A surface Ge atom (bonded to H and 3 Ge; 1.6 Å below the adsorbate-free surface's top heavy atom) beside reacted SiHCl3 (split into Cl3HOSi (with OH from the slab, with no bond to the surface) and H (on Ge)) on Ge(100)-(2×1), with one OH and one H on each dimer, and every OH on the same side of the row (coverage 0.78 per nm²) was studied in r2SCAN on r2SCAN+rVV10 geometries (remark: other products may be lower), where its Bader charge on Ge in the ground state equals 0.31 e and its Q_Bader of Ge (final state, incl. core-hole charge) equals 0.01 e. Within r2SCAN, a substitutional Nb impurity at the Zr site complexed with a substitutional Ge impurity at the Zr site in monoclinic zirconium oxide (P21/c, monoclinic) (charge +1, atom: Ge with 6 O at 1.86 to 2.15 Å, part of the defect) is found to have a ground-state Bader charge of Ge of 2.48 e.